First-principles data

| Crystal | System | Theory | Remark | Result |
|---|---|---|---|---|
| an O vacancy with added N near the interface of amorphous SiO2 on amorphous InGaZnO4 | 0.3 Å into the amorphous SiO2 from interface 1 | hybrid DFT (HSE06) | one site in one model; the passivant doesn't stay bonded at the defect; includes a wider rearrangement of the stack; an unsure charge correction; its depth differs with its charge; this method missed its lab check | +5/+1 trap level above the valence band edge of amorphous InGaZnO4 1.81 eV |
| V_O+NH near the interface of amorphous Al2O3 on amorphous InGaZnO4 | 1.5 angstroms inside the InGaZnO4 (amorphous) from interface 1 | hybrid DFT (HSE06) | one site in one model; the glass itself may hold the carrier; the passivant doesn't stay bonded at the defect; includes a wider rearrangement of the stack; an unsure charge correction; this method missed its lab check | +5/+2 trap level above the valence band edge of amorphous InGaZnO4 1.75 eV |
| interstitial O near the a-HfO2/a-InGaZnO4 interface | 3.2 Å into the amorphous HfO2 from interface 2, bonded to 1 Hf + 1 O at charge +2, bonded to 1 Ga + 2 In + 1 Zn at charge -2 | TASK | one site in one model; one charge is only metastable; the glass itself may hold the carrier; the defect moves or rebonds away from this site; not converged with the cell's size; its depth differs with its charge; the same calculation in HSE06 missed its lab check | +2/0 trap level above the valence band edge of amorphous InGaZnO4 -0.03 eV; -1/-2 trap level above the valence band edge of amorphous InGaZnO4 -0.07 eV |